Ni3Sn-type Ni3In, vanadium at the Ni position, 1 in 18
functional: DFT (PBEsol)
substitution energy E_sub: -0.1 eV

Sn4GeSi3 in Amm2, Al substituting for Ge, 1 in 4
functional: r2SCAN+rVV10
substitution energy E_sub: 0.6 eV

GaAlNSb in No. 9, point defect O_N, 1 in 8
functional: r2SCAN+D4
remark: doubtful: it includes the strain energy of another functional's geometry
substitution energy E_sub: -1.9 eV

Ta3ZnC2 in No. 194, point defect Zr_Ta (6-fold site), 1 in 24
functional: HSE06 hybrid DFT
remark: doubtful: it includes the strain energy of another functional's geometry
substitution energy E_sub: -0.5 eV

chalcopyrite CuBSe2 in I-42d, Hg substituting for B, 1 in 8
functional: PET-OMat-S (machine-learned potential)
substitution energy E_sub: 0.4 eV

Ga3Al3P5Sb in Cm, Ge substituting for Al (site 1 of 3), 1 in 9
functional: DFT (PBEsol)
remark: doubtful: it relaxed to a cell whose proportions differ from the given one's by over 8%
substitution energy E_sub: 1.8 eV

Mn5Si3-type Y5Si3, point defect Na_Y (15-fold site), 1 in 20
functional: r2SCAN meta-GGA
substitution energy E_sub: 1.7 eV

Cs2PdH2 in I4/mmm, Ba substituting for Cs, 1 in 10
functional: r2SCAN+D3(BJ)+SOC
remark: doubtful: it includes the strain energy of another functional's geometry
substitution energy E_sub: -0.4 eV

Pt2CuS4 in No. 2, point defect I_S (next to 2 Cu and 2 Pt), 1 in 24
functional: mBEEF
remark: doubtful: it includes the strain energy of another functional's geometry
substitution energy E_sub: 1.2 eV

WMoS3Se in No. 164, point defect As_Se, 1 in 6
functional: HSE06+D3(BJ)
remark: doubtful: it includes the strain energy of another functional's geometry
substitution energy E_sub: 1.7 eV

lithium hexatitanate in No. 12, point defect Sn_Ti (site 2 of 3), 1 in 12
functional: r2SCAN+D3(BJ)-ATM
remark: doubtful: it includes the strain energy of another functional's geometry
substitution energy E_sub: 5.0 eV

Ba3Sr in P-6m2, Lu substituting for Ba (next to 12 Ba), 1 in 27
functional: PET-MAD-S 1.6 (machine-learned potential)
substitution energy E_sub: 1.2 eV

Cu3SbSe4 in No. 121, point defect Hf_Sb, 1 in 4
functional: AM05
remark: doubtful: it includes the strain energy of another functional's geometry
substitution energy E_sub: -2.5 eV

Ca5AuSi2 in Fmmm, Hf substituting for Ca (site 2 of 3), 1 in 20
functional: r2SCAN+rVV10+SOC
remark: doubtful: it includes the strain energy of another functional's geometry
substitution energy E_sub: 0.8 eV

Ti6IrPd in No. 200, point defect Co_Ir, 1 in 4
functional: DFT (PBEsol)
substitution energy E_sub: 1.7 eV

thortveitite (scandium disilicate), point defect Pb_Si, 1 in 6
functional: vdW-DF2
substitution energy E_sub: 7.2 eV

In2Al2PSb3 in No. 6, point defect Sn_Sb (site 1 of 3), 1 in 12
functional: HSE06 hybrid DFT
remark: doubtful
substitution energy E_sub: 1.0 eV

TiGa6 in No. 194, point defect Mg_Ti, 1 in 6
functional: r2SCAN meta-GGA
remark: doubtful
substitution energy E_sub: 1.9 eV

CaZnF5 in No. 15, point defect Al_Zn, 1 in 4
functional: HSE06 hybrid DFT
substitution energy E_sub: -9.1 eV

Be3ZnTe4 in No. 215, point defect Sb_Te, 1 in 32
functional: HSE06 hybrid DFT
remark: doubtful: the cell isn't fully relaxed
substitution energy E_sub: 2.1 eV

SrLa4 in No. 139, point defect Ta_Sr, 1 in 5
functional: DFT (PBEsol)
substitution energy E_sub: 2.3 eV

hafnium triselenide in No. 11, point defect Lu_Hf, 1 in 8
functional: rVV10
substitution energy E_sub: -0.1 eV

ZnN2O6 in No. 205, point defect Si_N, 1 in 8
functional: DFT (PBEsol)
substitution energy E_sub: -3.6 eV

phi-AgIn2, point defect Au_Ag, 1 in 8
functional: MACE-MPA-0 (machine-learned potential)
substitution energy E_sub: -0.4 eV